Simulation summary

Au3Cu (space group Pmm2) / MS-PBEl / density of states N(E) averaged over approximately E_F ± 0.2 eV: 0.318 states/eV per atom / ⟨v_F⟩: 10.55 10⁵ m/s